{"formula": "ullmannite-type IrBiSe", "case": "-0.8% strain applied along the [111] axis", "xc": "HSE06", "computed electronic band gap [eV]": 1.19}
{"formula": "Ge₃Si₆C", "sg": "R3m", "case": "(0001) plane strained biaxially by -1%", "xc": "PBEsol", "computed electronic band gap [eV]": 0.00}
{"formula": "WVTe4", "sg": "Cm", "xc": "r2SCAN-L", "computed electronic band gap [eV]": 0.00}
{"formula": "Ba₂SrWSe₆", "sg": "C2/m", "xc": "evGW@r2SCAN", "computed electronic band gap [eV]": 0.68}
{"formula": "PdSnBiSb", "sg": "Pm", "xc": "LDA", "computed electronic band gap [eV]": 0.00}
{"formula": "hexagonal SrNiO3", "sg": "P63/mmc", "case": "at 3 GPa", "xc": "GW (G₀W₀@HSE06)", "remark": "doubtful: the differences between the cells may be largely numerical noise or rounding", "computed electronic band gap [eV]": 3.77}
{"formula": "SrCaCd₄Al₄N₈", "sg": "P1", "case": "in the unit cell of SrCaMg₄Al₄N₈", "xc": "HSE06", "computed electronic band gap [eV]": 2.22}
{"formula": "ordered Rb₀.₅K₀.₅P₃", "sg": "P4/mcc", "xc": "r²SCAN", "computed electronic band gap [eV]": 1.31}